First-principles data

Calculations on GaAlPAs [P-4m2, No. 115] (2:2 superlattice) with GFN1-xTB (tight binding) yield a volume of 22 Å³/atom.